DFT results

compound  space group  system  theory  remark  result
tantalum sulfide TaS2  -  free-standing 2D crystal, with the lattice vectors of TaSe2  MACE-MPA-0 (machine-learned potential)  without LO-TO splitting  ω_max(Γ) 340 cm-1
magnesium zinc gallium oxide MgZnGa4O8  F-43m  -  DFT-r2SCAN  -  average volume per atom 10.4 A^3/atom